With PBEsol+DMFT, we obtain for Co<sub>3</sub>PtN (space group No. 221) ((001) in-plane biaxial strain of -1%) a theoretical electronic band gap of 0.00 eV.